DFT results

## surface-hydroxylated m-HfO2(-111) (2.3 OH_t and 2.3 OH_br per nm²), F atom (in F3S; bonded to S; F-S 1.59 Å; one of 2 alike) of reacted SF4 (split into F3S (on O) and F (on Hf)), θ = 0.76 nm⁻²
r2SCAN+rVV10 results
remark: other products may be lower
height above the adsorbate-free surface's top heavy atom: 0.8 Å